Computed values

triclinic Cu$_{2}$InAlSSe$_{3}$ in P1, #1, neutral Cu-on-Al antisite, 40-atom cell | r²SCAN (remark: doubtful: the moment doesn't fit the electron count, so bands are partly filled on this k-mesh) | net magnetic moment of the simulation cell (spin only): 1.109 μB | largest on-site spin moment: 0.155 μB
rhombohedral Cd$_{2}$SnSiO$_{6}$ in R3, #146, Sb-for-Sn substitution, 1 in 4 | r²SCAN | unit-cell edge length a: 5.213 angstrom | unit-cell parameter c: 15.00 angstrom | average distance from the impurity site to the 6 nearest atoms: 2.017 angstrom | ΔV/V (per-atom volumes): 1.307 %
Ca3IrNi6B2 in C2/m, Ga substituting for B, 1 in 6 | r²SCAN | substitution energy: 1.23 eV
orthorhombic silver sulfide(1 0 0) surface in P2$_{1}$2$_{1}$2$_{1}$, #19, 8.8 Å film | rMS-RPBEl | ionisation energy: 5.31 eV